DFT results

At the DFT (r2SCAN) level, Ru substituting for Rh in Ti3IrRhIn3 [P3] (1 in 6) shows a substitution energy E_sub of 0.40 eV.
At the vdW-DF-cx level, As on the Sn site in cubic antiperovskite Ca3OSn (1/8 substitution) (remark: doubtful) shows a substitution energy E_sub of -0.31 eV.
According to DFT (PBEsol), Be substituting for Al (site 2 of 3) in Ga2Al3PAs4 [R3m] (1 in 21) has a substitution energy E_sub of 1.13 eV.
At the hybrid DFT (HSE06) level, Al on the Nb site in Nb3S4 [P63/m, #176] (1/12 substitution) shows a substitution energy E_sub of 1.16 eV.
According to DFT (PBEsol), Zn on the Al site in Al2Co3Mo3 [R32, #155] (1/8 substitution) has a substitution energy E_sub of 0.74 eV.
At the DFT (PBEsol) level, Rh on the Co site (next to 5 Hf and 2 Zr) in Co2Hf3Zr [Pmc21, #26] (1/8 substitution) shows a substitution energy E_sub of -0.74 eV.
At the SevenNet-l3i5 (machine-learned potential) level, Al on the Pt site in A15 Nb3Pt [Pm-3n, #223] (1/8 substitution) shows a substitution energy E_sub of 0.91 eV.
At the r2SCAN+rVV10 level, As substituting for Ge in MgGeP2 [I-42d] (1 in 8) shows a substitution energy E_sub of 1.51 eV.